DFT results

HfInNb3Pt (space group P1, No. 1) by PET-MAD-S 1.6 (machine-learned potential) => volume 18.4 Å³/atom
Al2CoRu (space group Cmmm, No. 65) by GAM => volume 12.6 Å³/atom
O4PtRu (space group Cmmm, No. 65) by optPBE-vdW => density of states within about 0.2 eV of the Fermi level 0.688 states/eV per atom
RhW2 (space group Fd-3m, No. 227) by DFT-PBEsol => density of states within about 0.2 eV of the Fermi level 0.706 states/eV per atom, shear modulus (Hill average) 82.69 GPa, Young's modulus (Hill average) 224.7 GPa, elastic constant C11 370.8 GPa, elastic constant C12 211.3 GPa, elastic constant C44 84.73 GPa
Hg3Mg2S4Se (space group R3m, No. 160) by N12-SX => calculated smallest direct gap 0.952 eV
V2Pd8NiRu (space group C2/m) by WC => calculated band gap 0.00 eV
Br2IZr (space group Ama2, No. 40) by vdW-DF-cx => energy of formation -1.80 eV/atom
Cu2GeMgS2Te2 (space group Fmm2, No. 42), lattice fixed to that of Cu2CdGeS2Te2 by HISS => calculated smallest direct gap 1.469 eV